crystal & symmetry & theory & result \\
\hline
ZnAl & #166 & r2SCAN & interband imaginary permittivity ε″ at 0.5 eV 34; interband imaginary permittivity ε″ at 0.75 eV 35; interband imaginary permittivity ε″ at 1 eV 45; interband imaginary permittivity ε″ at 1.25 eV 23; interband imaginary permittivity ε″ at 1.5 eV 17; interband imaginary permittivity ε″ at 2 eV 31 \\
ScMoB3 & #63 & r2SCAN & interband imaginary permittivity ε″ at 3 eV 13; interband imaginary permittivity ε″ at 5 eV 11 \\
Y8Si3SeS4 & #166 & r2SCAN & interband imaginary permittivity ε″ at 0.5 eV 6.3; interband imaginary permittivity ε″ at 0.75 eV 3.9; interband imaginary permittivity ε″ at 1 eV 6.8; interband imaginary permittivity ε″ at 1.25 eV 6.9; interband imaginary permittivity ε″ at 1.5 eV 8.3; interband imaginary permittivity ε″ at 2 eV 9.0 \\
Zr2Ir & #62 & r2SCAN & interband imaginary permittivity ε″ at 0.5 eV 48; interband imaginary permittivity ε″ at 0.75 eV 35; interband imaginary permittivity ε″ at 1 eV 30; interband imaginary permittivity ε″ at 1.25 eV 29; interband imaginary permittivity ε″ at 1.5 eV 26; interband imaginary permittivity ε″ at 2 eV 20 \\
Ta3Rh & P4/mmm & r2SCAN & interband imaginary permittivity ε″ at 3 eV 14; interband imaginary permittivity ε″ at 5 eV 12 \\
YRhGa6 & #123 & r2SCAN & interband imaginary permittivity ε″ at 3 eV 17; interband imaginary permittivity ε″ at 5 eV 8.5 \\
B2 tin monotelluride & - & r2SCAN+rVV10 & interband imaginary permittivity ε″ at 3 eV 27; interband imaginary permittivity ε″ at 5 eV 2.9 \\
ScHf2Pd9 & #123 & r2SCAN & interband imaginary permittivity ε″ at 3 eV 23; interband imaginary permittivity ε″ at 5 eV 7.7 \\
YGa4 & #74 & r2SCAN & interband imaginary permittivity ε″ at 3 eV 16; interband imaginary permittivity ε″ at 5 eV 6.9 \\
NiPdGa & #129 & r2SCAN & interband imaginary permittivity ε″ at 0.5 eV 43; interband imaginary permittivity ε″ at 0.75 eV 32; interband imaginary permittivity ε″ at 1 eV 19; interband imaginary permittivity ε″ at 1.25 eV 14; interband imaginary permittivity ε″ at 1.5 eV 13; interband imaginary permittivity ε″ at 2 eV 17 \\
LaMg16Al12 & #217 & r2SCAN & interband imaginary permittivity ε″ at 0.5 eV 146; interband imaginary permittivity ε″ at 0.75 eV 78; interband imaginary permittivity ε″ at 1 eV 62; interband imaginary permittivity ε″ at 1.25 eV 68; interband imaginary permittivity ε″ at 1.5 eV 56; interband imaginary permittivity ε″ at 2 eV 26 \\
IrAgZn2 & #225 & r2SCAN & interband imaginary permittivity ε″ at 3 eV 7.2; interband imaginary permittivity ε″ at 5 eV 5.4 \\
Hf6NiBi2 & #189 & r2SCAN & interband imaginary permittivity ε″ at 3 eV 13; interband imaginary permittivity ε″ at 5 eV 11 \\
Ca3Mg4Si4 & #71 & r2SCAN & interband imaginary permittivity ε″ at 3 eV 22; interband imaginary permittivity ε″ at 5 eV 5.1 \\
MgPt5Ga & P4/mmm & r2SCAN & interband imaginary permittivity ε″ at 0.5 eV 51; interband imaginary permittivity ε″ at 0.75 eV 63; interband imaginary permittivity ε″ at 1 eV 40; interband imaginary permittivity ε″ at 1.25 eV 26; interband imaginary permittivity ε″ at 1.5 eV 24; interband imaginary permittivity ε″ at 2 eV 20 \\
Sr4GaSn3 & #25 & r2SCAN & interband imaginary permittivity ε″ at 0.5 eV 6.0; interband imaginary permittivity ε″ at 0.75 eV 6.6; interband imaginary permittivity ε″ at 1 eV 11; interband imaginary permittivity ε″ at 1.25 eV 8.6; interband imaginary permittivity ε″ at 1.5 eV 10; interband imaginary permittivity ε″ at 2 eV 14 \\